DFT results

compound; case; functional; remark; in vacuo electronic energy contribution to the free energy of activation at 25 °C [kJ mol⁻¹]; continuum solvation correction ΔΔG_solv to the free-energy barrier at 25 °C [kJ mol⁻¹]; zero-point vibrational energy (ZPVE) contribution to the Gibbs energy of activation at 25 °C [kJ mol⁻¹]; thermal enthalpy contribution to ΔG‡ at 25 °C [kJ mol⁻¹]; entropic barrier −TΔS‡ at 25 °C [kJ mol⁻¹]
aqueous-phase rupture of the Si–O linkage by H2O, facilitated by H3PO4, in aluminum silicate modeled as the cluster Si(OH)3-OAl(OH)2(H2O); 3 added explicit waters, c(etchant) = 1 mol/L, along the associative path; ωB97M-V/SMD//B3LYP-D4; "this method missed its lab check; the metal has fewer neighbors than in many solids, so may react far more easily than its film; the metal may hold too few waters; forms with a further bridge, which can be much lower, were left out"; 169.6; -98.2; -1.4; -3.5; 7.6